DFT results

C15 Laves phase BaPd2, (100) surface plane, terminated by a half-occupied layer of Pd, with Ba beneath by r²SCAN → surface energy γ 0.93 J m-2